| compound | symmetry | functional | result | observed |
|---|---|---|---|---|
| trigonal Sn₂Sb₂Se₅ | P3̄m1 | r2SCAN+rVV10 | electron density-of-states effective mass 0.24 m₀; hole DOS mass 0.95 m₀; smallest splitting between the lowest and next conduction bands near the conduction band minimum 0.63 eV; effective electron mass mn* in the direction of lowest mass 0.17 m₀; m*e along the heaviest axis 0.80 m₀; energy of the lowest opposite-spin conduction state above the conduction band minimum 0.00 eV | - |
| triclinic Y₂MoO₃(SeO₃)₃ | P1̄ | r2SCAN+rVV10 | electron density-of-states effective mass 9.23 m₀; hole DOS mass 5.34 m₀; smallest splitting between the lowest and next conduction bands near the conduction band minimum 0.01 eV; effective electron mass mn* in the direction of lowest mass 3.99 m₀; m*e along the heaviest axis 22.49 m₀; energy of the lowest opposite-spin conduction state above the conduction band minimum 0.00 eV | - |
| trigonal Li₂ZrCl₆ | P3̄1m | r2SCAN+rVV10 | electron density-of-states effective mass 14.27 m₀; hole DOS mass 3.73 m₀; smallest splitting between the lowest and next conduction bands near the conduction band minimum 0.01 eV; effective electron mass mn* in the direction of lowest mass 3.74 m₀; m*e along the heaviest axis 15.27 m₀; energy of the lowest opposite-spin conduction state above the conduction band minimum 0.00 eV | - |
| zincblende BePo | - | r2SCAN | electron density-of-states effective mass 0.94 m₀; hole DOS mass 1.23 m₀; smallest splitting between the lowest and next conduction bands near the conduction band minimum 0.85 eV; effective electron mass mn* in the direction of lowest mass 0.37 m₀; m*e along the heaviest axis 0.37 m₀; energy of the lowest opposite-spin conduction state above the conduction band minimum 0.00 eV | - |
| orthorhombic ReP₃ | Pnma | r2SCAN | electron density-of-states effective mass 1.06 m₀; hole DOS mass 0.58 m₀; smallest splitting between the lowest and next conduction bands near the conduction band minimum 0.08 eV; effective electron mass mn* in the direction of lowest mass 0.33 m₀; m*e along the heaviest axis 1.24 m₀; energy of the lowest opposite-spin conduction state above the conduction band minimum 0.00 eV | - |
| trigonal SrBi₂O₆ | P3̄1m | r2SCAN, without spin-orbit coupling, at 300 K | electron density-of-states effective mass 0.43 m₀; hole DOS mass 8.60 m₀ | - |
| Ba2HfO4 | I4/mmm | a calculation of effective masses (r2SCAN on HSE06's structure, without spin-orbit coupling) | electron density-of-states effective mass 0.56 m₀; hole DOS mass 4.95 m₀; direction-averaged hole mass 1.80 m₀; smallest splitting between the lowest and next conduction bands near the conduction band minimum 0.15 eV; effective electron mass mn* in the direction of lowest mass 0.49 m₀; m*e along the heaviest axis 0.78 m₀ | - |
| monoclinic In₂Te₅ | C2/c | a calculation of effective masses (r2SCAN on HSE06+D3's structure, without spin-orbit coupling) | electron density-of-states effective mass 0.80 m₀; hole DOS mass 1.50 m₀; direction-averaged hole mass 0.55 m₀; smallest splitting between the lowest and next conduction bands near the conduction band minimum 0.00 eV; effective electron mass mn* in the direction of lowest mass 0.47 m₀; m*e along the heaviest axis 1.68 m₀ | - |
| orthorhombic GeS2 | Fdd2 | r2SCAN+rVV10 | electron density-of-states effective mass 3.66 m₀; hole DOS mass 9.38 m₀; smallest splitting between the lowest and next conduction bands near the conduction band minimum 0.06 eV; effective electron mass mn* in the direction of lowest mass 1.56 m₀; m*e along the heaviest axis 2.54 m₀; energy of the lowest opposite-spin conduction state above the conduction band minimum 0.00 eV | - |
| tetragonal GaAlP₂ | P4̄m2 | a calculation of effective masses (r2SCAN on HSE06's structure, without spin-orbit coupling) | electron density-of-states effective mass 1.12 m₀; hole DOS mass 1.41 m₀; direction-averaged hole mass 0.51 m₀; smallest splitting between the lowest and next conduction bands near the conduction band minimum 0.00 eV; effective electron mass mn* in the direction of lowest mass 0.41 m₀; m*e along the heaviest axis 0.62 m₀ | - |
| Zn3WN4 | Pmn21 | r2SCAN, without spin-orbit coupling, at 300 K | electron density-of-states effective mass 1.29 m₀; hole DOS mass 1.46 m₀ | - |
| rhombohedral Sr₃Nb₂O₈ | R3̄m | a calculation of effective masses (r2SCAN on HSE06's structure, without spin-orbit coupling) | electron density-of-states effective mass 0.46 m₀; hole DOS mass 9.52 m₀; direction-averaged hole mass 2.99 m₀; smallest splitting between the lowest and next conduction bands near the conduction band minimum 0.52 eV; effective electron mass mn* in the direction of lowest mass 0.42 m₀; m*e along the heaviest axis 0.56 m₀ | - |
| tetragonal MgZnS₂ | I4̄2d | r2SCAN+rVV10, without spin-orbit coupling, at 300 K | electron density-of-states effective mass 0.24 m₀; hole DOS mass 2.94 m₀ | - |
| monoclinic Ga₂Se₅ | C2/c | r2SCAN, at 300 K | electron density-of-states effective mass 1.47 m₀; hole DOS mass 1.55 m₀ | - |
| Y₂CdS₄ thiospinel | - | a calculation of effective masses (r2SCAN on HSE06's structure, without spin-orbit coupling) | electron density-of-states effective mass 0.27 m₀; hole DOS mass 2.80 m₀; direction-averaged hole mass 1.10 m₀; smallest splitting between the lowest and next conduction bands near the conduction band minimum 1.11 eV; effective electron mass mn* in the direction of lowest mass 0.28 m₀; m*e along the heaviest axis 0.28 m₀ | - |
| orthorhombic SrHfO₃ | Pnma | r2SCAN | electron density-of-states effective mass 0.88 m₀; hole DOS mass 9.92 m₀; smallest splitting between the lowest and next conduction bands near the conduction band minimum 0.01 eV; effective electron mass mn* in the direction of lowest mass 0.52 m₀; m*e along the heaviest axis 0.93 m₀; energy of the lowest opposite-spin conduction state above the conduction band minimum 0.00 eV | - |
| chromatite (CaCrO₄) | - | a calculation of effective masses (r2SCAN on HSE06's structure, without spin-orbit coupling) | electron density-of-states effective mass 1.42 m₀; hole DOS mass 6.31 m₀; direction-averaged hole mass 5.12 m₀; smallest splitting between the lowest and next conduction bands near the conduction band minimum 0.32 eV; effective electron mass mn* in the direction of lowest mass 1.39 m₀; m*e along the heaviest axis 1.52 m₀ | - |
| Cs2NaBiCl6 | Fm-3m | r2SCAN+rVV10 | electron density-of-states effective mass 1.75 m₀; hole DOS mass 8.86 m₀; smallest splitting between the lowest and next conduction bands near the conduction band minimum 0.62 eV; effective electron mass mn* in the direction of lowest mass 0.66 m₀; m*e along the heaviest axis 0.66 m₀; energy of the lowest opposite-spin conduction state above the conduction band minimum 0.00 eV | - |
| SrCdS2 | Pnma | r2SCAN | electron density-of-states effective mass 0.30 m₀; hole DOS mass 3.81 m₀; smallest splitting between the lowest and next conduction bands near the conduction band minimum 0.26 eV; effective electron mass mn* in the direction of lowest mass 0.27 m₀; m*e along the heaviest axis 0.42 m₀; energy of the lowest opposite-spin conduction state above the conduction band minimum 0.00 eV | - |
| monoclinic K₂Nb₃Cl₉ | C2/m | a calculation of effective masses (r2SCAN on HSE06's structure, without spin-orbit coupling) | electron density-of-states effective mass 21.27 m₀; hole DOS mass 8.61 m₀; direction-averaged hole mass 13.53 m₀; smallest splitting between the lowest and next conduction bands near the conduction band minimum 0.00 eV; effective electron mass mn* in the direction of lowest mass 25.71 m₀; m*e along the heaviest axis 40.14 m₀ | - |
| olivine Cd₂GeO₄ | - | r2SCAN+rVV10 | electron density-of-states effective mass 0.26 m₀; hole DOS mass 4.10 m₀; smallest splitting between the lowest and next conduction bands near the conduction band minimum 1.82 eV; effective electron mass mn* in the direction of lowest mass 0.25 m₀; m*e along the heaviest axis 0.28 m₀; energy of the lowest opposite-spin conduction state above the conduction band minimum 0.00 eV | Cd2GeO4 (amorphous): electron mass = 0.33 m_e |
| tetragonal TlGaTe₂ | I4/mcm | r2SCAN | electron density-of-states effective mass 0.95 m₀; hole DOS mass 1.00 m₀; smallest splitting between the lowest and next conduction bands near the conduction band minimum 0.63 eV; effective electron mass mn* in the direction of lowest mass 0.35 m₀; m*e along the heaviest axis 0.42 m₀; energy of the lowest opposite-spin conduction state above the conduction band minimum 0.00 eV | - |
| tetragonal Cu₂InAlSe₄ | I4̄ | r2SCAN+rVV10 | electron density-of-states effective mass 0.11 m₀; hole DOS mass 2.46 m₀; smallest splitting between the lowest and next conduction bands near the conduction band minimum 1.41 eV; effective electron mass mn* in the direction of lowest mass 0.11 m₀; m*e along the heaviest axis 0.13 m₀; energy of the lowest opposite-spin conduction state above the conduction band minimum 0.00 eV | - |
| epsilon-Lu₂S₃ | - | r2SCAN | electron density-of-states effective mass 6.18 m₀; hole DOS mass 1.17 m₀; smallest splitting between the lowest and next conduction bands near the conduction band minimum 0.00 eV; effective electron mass mn* in the direction of lowest mass 0.78 m₀; m*e along the heaviest axis 2.14 m₀; energy of the lowest opposite-spin conduction state above the conduction band minimum 0.00 eV | - |
| hexagonal InGaS₃ | P6₁ | r2SCAN+rVV10 | electron density-of-states effective mass 0.26 m₀; hole DOS mass 7.05 m₀; smallest splitting between the lowest and next conduction bands near the conduction band minimum 0.32 eV; effective electron mass mn* in the direction of lowest mass 0.25 m₀; m*e along the heaviest axis 0.27 m₀; energy of the lowest opposite-spin conduction state above the conduction band minimum 0.00 eV | - |
| cubic Zn₈Te₇S | F4̄3m | a calculation of effective masses (r2SCAN on HSE06's structure, without spin-orbit coupling) | electron density-of-states effective mass 0.16 m₀; hole DOS mass 1.60 m₀; direction-averaged hole mass 0.54 m₀; smallest splitting between the lowest and next conduction bands near the conduction band minimum 1.06 eV; effective electron mass mn* in the direction of lowest mass 0.17 m₀; m*e along the heaviest axis 0.17 m₀ | - |
| breyite (CaSiO3) | P-1 | r2SCAN | electron density-of-states effective mass 0.50 m₀; hole DOS mass 7.72 m₀; smallest splitting between the lowest and next conduction bands near the conduction band minimum 1.09 eV; effective electron mass mn* in the direction of lowest mass 0.48 m₀; m*e along the heaviest axis 0.55 m₀; energy of the lowest opposite-spin conduction state above the conduction band minimum 0.00 eV | - |
| trigonal Sn₂Sb₂Te₄S | P3̄m1 | r2SCAN+rVV10 | electron density-of-states effective mass 0.19 m₀; hole DOS mass 0.09 m₀; smallest splitting between the lowest and next conduction bands near the conduction band minimum 0.21 eV; effective electron mass mn* in the direction of lowest mass 0.15 m₀; m*e along the heaviest axis 0.25 m₀; energy of the lowest opposite-spin conduction state above the conduction band minimum 0.00 eV | - |
| monoclinic Bi₂Ge₂O₇ | C2/m | a calculation of effective masses (r2SCAN on HSE06's structure, without spin-orbit coupling) | electron density-of-states effective mass 0.61 m₀; hole DOS mass 2.32 m₀; direction-averaged hole mass 1.29 m₀; smallest splitting between the lowest and next conduction bands near the conduction band minimum 1.86 eV; effective electron mass mn* in the direction of lowest mass 0.46 m₀; m*e along the heaviest axis 1.00 m₀ | - |
| Y4Zr3O12 | P-1 | a calculation of effective masses (r2SCAN on HSE06's structure, without spin-orbit coupling) | electron density-of-states effective mass 2.03 m₀; hole DOS mass 5.89 m₀; direction-averaged hole mass 3.46 m₀; smallest splitting between the lowest and next conduction bands near the conduction band minimum 0.40 eV; effective electron mass mn* in the direction of lowest mass 1.22 m₀; m*e along the heaviest axis 5.85 m₀ | - |
| cubic In₃Ga₅O₁₂ | Ia3̄d | r2SCAN | electron density-of-states effective mass 0.22 m₀; hole DOS mass 23.17 m₀; smallest splitting between the lowest and next conduction bands near the conduction band minimum 2.51 eV; effective electron mass mn* in the direction of lowest mass 0.23 m₀; m*e along the heaviest axis 0.23 m₀; energy of the lowest opposite-spin conduction state above the conduction band minimum 0.00 eV | - |
| orthorhombic Cu₃VSe₂S₂ | Cmm2 | r2SCAN, without spin-orbit coupling, at 300 K | electron density-of-states effective mass 3.64 m₀; hole DOS mass 1.11 m₀ | - |